First-principles data

We ran RPBE on rescaled rev-vdW-DF2 geometries on subsurface fluorine occupying an interstitial position in Si-terminated NiSi2(111) (least strongly bound atom of the F adlayer (5.9 nm⁻², 3 per cell), lowest-energy site at a depth of up to 2.58 Å, other adatoms remaining on the surface) (remark: the same calculation in rev-vdW-DF2 missed its lab check on pure metals) and found that its ΔE vs. F(ads) is 3.32 eV.

When subsurface F_i beneath Si/Ti-terminated Ti5Si3(0001) (2.1 F atoms/nm², lowest-energy site 2.15–4.3 Å below the surface) is calculated with rev-vdW-DF2 (remark: this method missed its lab check on pure metals; reference state: not fully relaxed), the ΔE vs. F(ads) is 1.18 eV.

When subsurface interstitial F under the Al/Ni-terminated NiAl(110) surface (the most weakly bound atom of an adsorbed layer of 5.7 F atoms/nm² (4 per cell), with the others left on the surface, most stable site up to 2.15 Å deep) is calculated with BEEF-vdW on rescaled rev-vdW-DF2 geometries (remark: the same calculation in rev-vdW-DF2 missed its lab check on pure metals), the ΔE vs. F(ads) is 2.02 eV.

We ran RPBE on rescaled rev-vdW-DF2 geometries on subsurface F_i beneath Si/Ti-terminated TiSi(210) (axes b < c < a, the most weakly bound atom of an adsorbed layer of 5.1 F atoms/nm² (5 per cell), with the others left on the surface, most stable site up to 2.15 Å deep) (remark: the same calculation in rev-vdW-DF2 missed its lab check on pure metals) and found that its ΔE vs. F(ads) is 1.99 eV.